ωB97M-V//ωB97X-D3(BJ) gives the gas-phase dissociation Ir(CO)(PMe3) → Ir(PMe3) + CO (remark: not checked against measurements) a bond cleavage energy at 0 K of 2.25 eV.
CCSD(T)//ωB97X-D3(BJ) predicts that gas-phase WH₂F₂ fragmenting into WH₂F and atomic fluorine (remark: not checked against measurements; a ground state's spin is unsure) has a bond cleavage energy at 0 K of 5.77 eV.
CCSD(T)//ωB97X-D3(BJ) gives gas-phase TiClBr₃ fragmenting into TiBr₃ and atomic chlorine (remark: not checked against measurements; some of this molecule's thresholds have a large triples correction) a bond cleavage energy at 0 K of 4.01 eV.
PBE0-D3(BJ)//ωB97X-D3(BJ) predicts that the gas-phase dissociation SnH2F2 → SnH2F + F (remark: not checked against measurements) has a bond cleavage energy at 0 K of 4.89 eV.
B2GP-PLYP-D3(BJ)//ωB97X-D3(BJ) predicts that the gas-phase dissociation CH3C≡CH → CH3CC + H (parent molecule: propyne) (remark: not checked against measurements) has a bond cleavage energy at 0 K of 5.74 eV.
r2SCAN-D4//ωB97X-D3(BJ) gives the gas-phase dissociation FeBr(CO) → Fe(CO) + Br (remark: not checked against measurements; a ground state's spin is unsure) a bond cleavage energy at 0 K of 4.31 eV.
r2SCAN-D4//ωB97X-D3(BJ) gives the gas-phase dissociation Rh(CO)(N2) → Rh(N2) + CO (remark: not checked against measurements) a bond cleavage energy at 0 K of 2.39 eV.
PBE0-D3(BJ)//ωB97X-D3(BJ) gives the gas-phase dissociation InCl(OtBu) → In(OtBu) + Cl (remark: not checked against measurements) a bond cleavage energy at 0 K of 2.14 eV.
PBE0-D3(BJ)//ωB97X-D3(BJ) predicts that B(SiH₃)(g) dissociating to B(g) and SiH₃(g) (remark: not checked against measurements; a structure keeps a stray imaginary mode) has a bond cleavage energy at 0 K of 2.47 eV.
ωB97M-V//ωB97X-D3(BJ) predicts that the gas-phase dissociation BCl2(Me-amd) → BCl(Me-amd) + Cl (Me-amd: N,N'-dimethylacetamidinato) (remark: not checked against measurements) has a bond cleavage energy at 0 K of 4.50 eV.
PBE0-D3(BJ)//ωB97X-D3(BJ) gives the gas-phase dissociation InMe(SiH3) → InMe + SiH3 (remark: not checked against measurements) a bond cleavage energy at 0 K of 1.15 eV.
r2SCAN-D4//ωB97X-D3(BJ) predicts that the gas-phase dissociation HfCl4(CO) → HfCl4 + CO (remark: not checked against measurements) has a bond cleavage energy at 0 K of 0.28 eV.
r2SCAN-D4//ωB97X-D3(BJ) gives the dissociation of gaseous Zr(OH)₃ into Zr(OH)₂ and OH (remark: not checked against measurements; a ground state's spin is unsure) a bond cleavage energy at 0 K of 5.58 eV.
PBE0-D3(BJ)//ωB97X-D3(BJ) predicts that the gas-phase dissociation GeHF2Cl → GeHF2 + Cl (remark: not checked against measurements) has a bond cleavage energy at 0 K of 4.06 eV.
ωB97M-V//ωB97X-D3(BJ) gives the gas-phase dissociation ZnEt2(SMe2) → ZnEt2 + Me2S (remark: not checked against measurements) a bond cleavage energy at 0 K of 0.29 eV.
PBE0-D3(BJ)//ωB97X-D3(BJ) gives the gas-phase dissociation MnH(CO)4 → MnH(CO)3 + CO (remark: not checked against measurements; the double hybrid and the other functionals disagree; a ground state's spin is unsure) a bond cleavage energy at 0 K of 1.46 eV.